DFT results

crystal  theory  density [g/cm³]  measured
mullite-type Bi2Fe4O9  r2SCAN+U  6.35  density 6530 kg/m³, or 6.53 g/cm³